DFT results

Formula & Case & Method & Result \\
\hline
transition state of the gas-phase ligand exchange Rh(C2H4)2(acac) + Al(CH3)3 → Rh(C2H4)2(CH3) + Al(acac)(CH3)2 & singlet path, step 2 of 2; acac: acetylacetonate & ωB97X-D3(BJ) & r(Rh–O) of the scissile bond 2.09 Å; Mayer bond order of the reaction's scissile Rh–O bond 0.24; r(Al–C) of the scissile bond 2.39 Å; Mayer bond order of the reaction's scissile Al–C bond 0.30; rhodium–carbon distance for the bond that the reaction forms 2.09 Å; Mayer bond order (MBO) of the Rh–C bond created during the reaction 0.81 \\
gas-phase formation of Rh(CH₃O)(PF₃)₂ and HCl from RhCl(PF₃)₂ and CH₃OH by protonolysis & - & ωB97X-D3(BJ) & d(Rh–O) of the new bond in the first product 1.98 Å; Mayer bond order (MBO) of the newly formed Rh–O bond in the first product 0.64; charge on Rh in the first product from Hirshfeld population analysis 0.11 e; r_H–Cl (new bond in product 2) 1.28 Å; Mayer bond order between the newly bonded H and Cl atoms in the second product 0.99 \\
reactant complex of the gas-phase ligand exchange Rh(acac)3 + BH3 → RhH(acac)2 + BH2OC(CH3)(CHC(CH3)(O)) & singlet; acac: acetylacetonate & ωB97X-D3(BJ) & r(Rh–O) of the scissile bond 2.01 Å; Mayer bond order of the reaction's scissile Rh–O bond 0.81; r(B–H) of the scissile bond 1.20 Å; Mayer bond order of the reaction's scissile B–H bond 0.95; rhodium–hydrogen distance for the bond that the reaction forms 3.05 Å; Mayer bond order (MBO) of the Rh–H bond created during the reaction 0.00 \\